DFT results

Compound & Symmetry & Case & Functional & Remark & Result \\
\hline
Pt$_3$Cd$_3$SnSb & Pm, no. 6 & under biaxial strain of -2% in the (100) plane & PBE & - & a-axis length 6.840 Å; unit cell dimension b 3.713 Å; lattice parameter c 6.626 Å; ρ 11.48 g cm⁻³; nearest-neighbor distance averaged over all atoms 2.721 Å; shortest bond length from Sn to its first coordination sphere 2.630 Å \\
ZrVSe$_4$ & Pc, no. 7 & under biaxial strain of -2.4% in the (001) plane & LDA & - & magnetic moment 0.18 Bohr magnetons per atom \\
K$_4$OI$_2$ & I4/mmm, no. 139 & (100) biaxial strain, ε$_∥$ = +2%, ε$_⊥$ = 0 & PBE & doubtful: the differences between the cells may be largely numerical noise or rounding & average electron effective mass 0.35 m_0 \\
MnAuSi & Cm & - & PBE & - & volume per atom 15.1 Å^3/atom \\
InAlPSb & Pmm2, no. 25 & -1% uniaxial deformation along [001] & PBE & - & calculated direct gap E$_g$,dir 0.346 eV \\
Ca$_3$SnI$_8$ & P3m1, no. 156 & - & LDA & - & average electron effective mass 0.38 m_0 \\
BaAlSiH & P3m1, no. 156 & under biaxial strain of +3% in the (10$\bar{1}$0) plane & PBE & - & elastic strain energy 10.60 meV per atom; average in-plane normal stress (+ tensile, − compressive) 2.685 GPa \\
SnPbSiO$_6$ & P2, no. 3 & - & HSE06@PBE & - & calculated energy gap 3.31 eV \\
ScAlBN$_3$ & Cmcm, no. 63 & - & r²SCAN+rVV10 & - & average electron effective mass 0.67 m_0 \\
Hf$_5$S$_6$Se$_4$ & P3m1, no. 156 & under biaxial strain of +2% in the (0001) plane & HSE06@PBE & - & calculated direct gap E$_g$,dir 2.030 eV \\
Mg$_2$Hg$_2$SeTe$_3$ & Cm, no. 8 & - & PET-OMAD-S (machine-learned potential) & - & E$_f$ -0.53 eV/atom \\
orthorhombic Ba$_2$SiO$_4$ & - & at 1.5 GPa & PBEsol & doubtful & hole effective mass m$_h$* harmonically averaged over directions 2.584 m_0 \\